## tsumoite (BiTe), +1.6% biaxial strain in the (0001) plane
LDA results
theoretical band gap: 0.00 eV

## tetragonal LaYAl2O6 [No. 123], +0.8% uniaxial strain along [001]
PBE0@PBE results
theoretical band gap: 5.53 eV

## AuGaCl4 [C2/m]
LDA results
theoretical band gap: 0.81 eV

## trigonal Ti2NbN3 [No. 164], +1.5% uniaxial strain along [0001], other dimensions held
LDA (VWN) results
theoretical band gap: 0.00 eV

## rhombohedral InAlPSb [No. 160]
HSE06@PBE results
theoretical band gap: 0.74 eV

## tetragonal Lu2AsPO8 [No. 119]
PBEsol results
theoretical band gap: 4.19 eV

## orthorhombic ordered Hf0.75Zr0.25 [No. 25], +1.2% biaxial strain in the (010) plane
PBE results
theoretical band gap: 0.00 eV

## tetragonal Mg2GeZnO4 [No. 99]
HSE06 results
theoretical band gap: 1.72 eV

## trigonal ordered Zr0.5Ti0.5S2 [No. 164], +1.2% biaxial strain in the (0001) plane
LDA+SOC results
theoretical band gap: 0.00 eV

## Ruddlesden-Popper Sr3Fe2O6 [I4/mmm], -1.2% biaxial strain in the (110) plane
PBE results
theoretical band gap: 0.00 eV

## trigonal In2CS [No. 156]
HSE06 results
theoretical band gap: 0.26 eV

## hexagonal Nb2MnCo3 [No. 194]
r2SCAN results
theoretical band gap: 0.00 eV